Computed values

C3H6P2O3 in Pmn2_1 by r2SCAN+rVV10 -> enthalpy of formation -0.48 eV atom⁻¹
Cs2Tl3NpO6 in C2/m by DFT-r2SCAN -> enthalpy of formation -1.81 eV atom⁻¹
K2PmYO4 in P2/m by DFT-r2SCAN -> enthalpy of formation -2.94 eV atom⁻¹
Bi2CuFeO6 in R3 by r2SCAN+U -> enthalpy of formation -1.27 eV atom⁻¹
BaSbBr in P2_1/m by r2SCAN+rVV10 -> enthalpy of formation -1.76 eV atom⁻¹
CaCe2PdPt2Pb3 in Amm2 by DFT-r2SCAN -> enthalpy of formation -0.88 eV atom⁻¹
Y2NbRh5Zn2 in P4/mbm by DFT-r2SCAN -> enthalpy of formation -0.67 eV atom⁻¹
Cu5Au4Al in P-1 by DFT-r2SCAN -> enthalpy of formation -0.12 eV atom⁻¹
Sb in Imm2 by r2SCAN+rVV10 -> enthalpy of formation 0.14 eV atom⁻¹ [measured: Sb (amorphous, IV explosive): formation enthalpy = 2.54 kcal/mol (298 K)]
Ca4CePu3N8 in R-3m by DFT-r2SCAN -> enthalpy of formation -1.47 eV atom⁻¹
TiRhSi in P21/m by DFT-r2SCAN -> enthalpy of formation -1.01 eV atom⁻¹
SrBiSe3 in P212121 by r2SCAN+rVV10 -> enthalpy of formation -1.19 eV atom⁻¹
BaYZn4 in P6/mmm by DFT-r2SCAN -> enthalpy of formation -0.36 eV atom⁻¹
Ti3Pd3Au2 in P4/mmm by DFT-r2SCAN -> enthalpy of formation -0.57 eV atom⁻¹
RbLiTl2Te2 in Pmc2_1 by r2SCAN+rVV10 -> enthalpy of formation -0.74 eV atom⁻¹
CsZnInAs2 in C2/m by r2SCAN+rVV10 -> enthalpy of formation -0.49 eV atom⁻¹
BSF in Amm2 by r2SCAN+rVV10 -> enthalpy of formation -1.55 eV atom⁻¹
Ti3Sb2(PO4)6 in R3 by DFT-r2SCAN -> enthalpy of formation -2.45 eV atom⁻¹
Rb2Hf(PO4)2 in P-3 by DFT-r2SCAN -> enthalpy of formation -2.84 eV atom⁻¹
Ba6Ag2Ga in Fmmm by r2SCAN+rVV10 -> enthalpy of formation -0.22 eV atom⁻¹
CaPdAuSn in F-43m by DFT-r2SCAN -> enthalpy of formation -0.62 eV atom⁻¹
Rh2Pd13 in P-1 by DFT-r2SCAN -> enthalpy of formation 0.02 eV atom⁻¹
AcBiO4 in P2_1/c by DFT-r2SCAN -> enthalpy of formation -2.17 eV atom⁻¹
Rb2Ac2USe6 in C2/m by r2SCAN+rVV10 -> enthalpy of formation -1.90 eV atom⁻¹